DFT results

CsRbScAgF6 (R3)
functional: SevenNet-l3i5 (machine-learned potential)
remark: doubtful: the cell and its end members may not have kept one structure
mixing enthalpy with respect to R-3 Rb2ScAgF6 and R-3 Cs2ScAgF6: 2.037 meV atom⁻¹